DFT results

## ordered MoS<sub>1.75</sub>Se<sub>0.25</sub> in #156, ε<sub>biax</sub> = -1% in the (0001) plane
LDA results
hole effective mass (harmonic mean over directions): 0.991 m_0

## Bi2 O4 Rb1 Tl1 in #5, +2% [100] uniaxial strain
PBE results
remark: doubtful
hole effective mass (harmonic mean over directions): 1.863 m_0

## ordered W<sub>0.75</sub>Mo<sub>0.25</sub>Se<sub>1.5</sub>Te<sub>0.5</sub> in #25, ε = +2% along [001], all other strain components zero
PBE+D3(BJ) results
hole effective mass (harmonic mean over directions): 0.986 m_0
strain energy: 4.289 meV atom⁻¹
longitudinal stress in uniaxial tension (+) or compression (−): 3.295 GPa

## O3 Sr1 Zr1 in #140, in the unit cell of BaZrO<sub>3</sub>
LDA results
hole effective mass (harmonic mean over directions): 2.096 m_0

## Pb3 S2 Se2 Sr1 in #166
PBE results
hole effective mass (harmonic mean over directions): 0.217 m_0

## cubic PbHfO<sub>3</sub>, pressurized to 3 GPa
PBE results
hole effective mass (harmonic mean over directions): 0.456 m_0

## In2Ga2SSe3 in P3m1, -2% biaxial strain in the (0001) plane
vdW-DF results
hole effective mass (harmonic mean over directions): 0.345 m_0

## O12 Pb1 Sb4 Sr1 in #162
PBEsol results
remark: doubtful
hole effective mass (harmonic mean over directions): 2.562 m_0

## LiNbO3-type ZnGeO<sub>3</sub>
PBE results
hole effective mass (harmonic mean over directions): 2.440 m_0

## YScAlN3 in Imm2, +2.4% biaxial strain in the (001) plane
PBEsol results
hole effective mass (harmonic mean over directions): 0.442 m_0
strain energy: 16.87 meV atom⁻¹
avg. in-plane stress (+ = tension): 9.683 GPa

## ordered SnZr<sub>0.5</sub>Ti<sub>0.5</sub>O<sub>3</sub> in #99
PBEsol results
hole effective mass (harmonic mean over directions): 0.473 m_0
energy per atom referenced to the P4/mmm structure: -109.6 meV atom⁻¹

## Hf3 N8 Si3 in #146
LDA results
hole effective mass (harmonic mean over directions): 1.424 m_0

## S1 Se1 W1 in #164, ε<sub>biax</sub> = +1% in the (0001) plane
PBE+D3(BJ) results
remark: doubtful: the gap is so narrow that the bands may be inverted
hole effective mass (harmonic mean over directions): 0.839 m_0

## B1 C1 O1 Sc1, 2D sheet
PBE results
hole effective mass (harmonic mean over directions): 0.406 m_0

## HfSSe, sheet, +0.75% biaxial strain in its plane
PBE results
hole effective mass (harmonic mean over directions): 0.214 m_0
strain energy: 0.804 meV atom⁻¹
average in-plane stress σ<sub>2D</sub> (+ tensile, − compressive): 0.653 N/m

## Pb2SnTiO6 in P4/mmm
PBEsol results
hole effective mass (harmonic mean over directions): 0.493 m_0
Hill shear modulus: 90.21 GPa
E<sub>Hill</sub>: 231.1 GPa
C<sub>11</sub>: 299.7 GPa
C<sub>12</sub>: 120.2 GPa